Simulation summary

With r2SCAN on HSE06 geometries, we obtain for the Fe–H complex (Fe_i–H_i) in silicon (Si) (charge 0, spin 3/2, about Cs symmetry, nucleus: Si with 4 Si at 2.36 to 2.39 Å, 2.94 Å from the atom with the most spin) (remark: the isotropic part lacks core polarization) an isotropic part of the ²⁹Si hyperfine tensor of -11.7 MHz and a b(²⁹Si) (A∥ = a + 2b) of -0.82 MHz.